PBE0-D3(BJ) on r2SCAN+rVV10 geometries gives the reaction Al-O + HCl → Al-Cl + H-O of one molecule with one Al-O bond in Al3O3N in the amorphous state (at one 1.83 Å bond picked as typical, with the attacked Al bonded to 4 O and 1 N, and the leaving O to 3 Al at angles of 114° and 129° to the bond) (remark: a learned potential made the glass) a calculated gap of the cell at Γ (before the molecule comes) of 5.47 eV.
r2SCAN+rVV10 predicts that wurtzite GaN co-doped with Be (4.17% of cation sites) and Zr (4.17% of cation sites) (stress-free, one quasi-random Ga44Be2Zr2N48 cell) has an effective coordination number of Ga of 4.0, a mean bond length of Ga of 1.945 Å, an effective coordination number of Be of 4.0, a mean bond length of Be of 1.823 Å, an effective coordination number of Zr of 4.0 and a mean bond length of Zr of 2.054 Å.
DD-RSH-CAM predicts that a Mn_i center in tetragonal perovskite lead titanate (remark: a lower state may be missing; less sure for a partly filled d or f shell; a charge may not be stable; an unsure finite-size correction; this method missed its lab check) has a transition level above valence band (+7/+3) of 0.00 eV and a transition level below conduction band (+7/+3) of 3.86 eV.
rev-vdW-DF2 predicts that the reaction SiH3CH3* → CH3* + SiH3* on Si-terminated Mo3Si(110) precovered with 7.4 CH3 per nm² (1.35 nm² cell) (remark: not checked against measurements; the layer rearranges into a higher form than its reference, and a lower one may exist; the layer rearranges into a lower form than its reference; the layer has a lower arrangement that the search missed) has a reaction energy (each species adsorbed separately) of 0.57 eV.
r2SCAN+rVV10 gives the band of the O-H stretch of weakly hydrogen-bonded OH bonded to Si (the higher in wavenumber of 2 such; 2 modes per cell) at the reacting site before the step Hf-O-H* + ZrCl4 → Hf-O-ZrCl3* + HCl (earlier: HfCl4 binds at O-H and loses Cl as HCl, then H2O replaces the grafted group's Cl with OH, releasing HCl (three times)) on SiO2(101) (α-cristobalite, 4.9 single silanols/nm²) (1.6 nm² cell) a mean length of the stretching bonds of 0.965 Å, a Cartesian force constant between the bond's two atoms (along the bond) of 48.7 eV/Å² and a hydrogen-bond length from H to O of 2.52 Å.
rev-vdW-DF2 gives subsurface interstitial F under the stepped Ir(211) surface (the most weakly bound atom of an adsorbed layer of 5.5 F atoms/nm² (4 per cell), with the others left on the surface, most stable site up to 2.15 Å deep) (remark: a host atom moved far off its site; metastable, as a structure with a displaced host atom lies lower) a largest displacement of a host atom (in the cell, from all its F atoms together) of 1.46 Å and a strain energy of the host lattice (in the cell, from all its F atoms together) of 2.18 eV.
LAK on r2SCAN geometries predicts that an O atom (bonded to 1 In and 2 Ga; 3.66 Å from the defect) at an O vacancy with one H 2.4 Å away (charge -1; as H on metal; the missing O was bonded to 1 In and 2 Ga; the metals nearest to the vacant site are Ga at 1.3 Å, In at 1.9 Å, Ga at 2.2 Å, Ga at 3.6 Å and In at 3.6 Å) in amorphous In-Ga oxide (In:Ga = 1:1) (remark: such values missed their lab check; a learned potential made the glass; metals trap two of the electrons, and in HSE06 such forms are almost never as stable as charge +1) has a quadrupole coupling C_Q of ¹⁷O of 4.22 MHz.
r2SCAN+rVV10 gives tungsten disulfide (WS2) in P6_3/mmc (2H polytype, in tension along [2-1-10], other stresses relaxed) (remark: the structure may change to another form before the highest stress) a transverse strain (perpendicular to the load and to [0001], at 17.2% tensile strain) of -5.7 %, a transverse strain (perpendicular to the load and to [0001], at 17.5% tensile strain) of -5.9 %, a transverse strain (perpendicular to the load and to [0001], at 17.8% tensile strain) of -5.9 %, a transverse strain (perpendicular to the load and to [0001], at 18.1% tensile strain) of -6.1 %, a transverse strain (perpendicular to the load and to [0001], at 18.8% tensile strain) of -6.3 % and a transverse strain (perpendicular to the load and to [0001], at 19.4% tensile strain) of -6.8 %.